| Compound | Symmetry | Theory | Result |
|---|---|---|---|
| Cu3Cr2O8 | P-1 | r2SCAN+U | net moment 0.1 μB per atom |
| allabogdanite (diiron phosphide) | - | r2SCAN | mean Bader basin volume (Fe) 9.9 Å³; mean Bader basin volume (P) 13.5 Å³ |